Fe3S4 (space group I-42m); DFT-r2SCAN; mass per unit volume 3.46 g/cm³; formation energy with respect to competing phases 37 meV/atom; E_coh per atom 4.20 eV atom⁻¹ [experiment: Fe3S4 (greigite, Fd-3m): density = 4.049 g/cm³]